DFT results

formula  case  method  remark  result
hydrogen-terminated silicon (100)-(2×1) with one hydrogen atom at each end of every dimer  band of the antisymmetric C-H stretch of CH2 bonded to C and N (one mode per cell) at the reacting site after the step Si-H* + Hf(NEtMe)4 → Si-Hf(NEtMe)3* + HNEtMe, 1.2 nm² cell  DFT (PBEsol)  not checked against measurements; the product may have lower forms; rough, from few k-points  infrared intensity per cell, sum of the two in-plane polarizations 72 km/mol
α-cristobalite SiO2(101) with 4.9 single silanols per nm²  band of the bend of OH bonded to Si (the lower in wavenumber of 2 such; 2 modes per cell) at the reacting site after the step Hf-O-H* + HfCl4 → Hf-O-HfCl3* + HCl (earlier: HfCl4 binds at O-H and loses Cl as HCl, then H2O replaces the grafted group's Cl with OH, releasing HCl (three times)), 1.6 nm² cell  r²SCAN+rVV10  not checked against measurements; the product may have lower forms; less sure, as it couples to atoms that were held  I_IR per cell (E ⊥ surface) 81 km/mol
NH2/NH-terminated β-Si3N4(0001) (6.0 NH2 nm⁻², 6.0 NH nm⁻²)  band of the antisymmetric N-H stretch of weakly hydrogen-bonded NH2 bonded to Si (7 modes per cell) at the reacting site before the step N-H* + MoF6 → N-MoF5* + HF, 1.5 nm² cell  r²SCAN+rVV10  not checked against measurements  I_IR per cell (E ⊥ surface) 26 km/mol